DFT results

* elpasolite Cs₂LiYCl₆, -1% uniaxial strain along [110]: optB88-vdW m_e* 1.43 m0
* ordered W₀.₂₅Mo₀.₇₅S₂ (Imm2, orthorhombic), +3% biaxial strain in the (010) plane: PBE+D3(BJ) m_e* 0.60 m0